Li$_{2}$CuAsS$_{4}$ (space group No. 121) | DFT-HSE06 (remark: without LO-TO splitting) | maximum zone-center phonon frequency (no LO-TO splitting) 408 cm⁻¹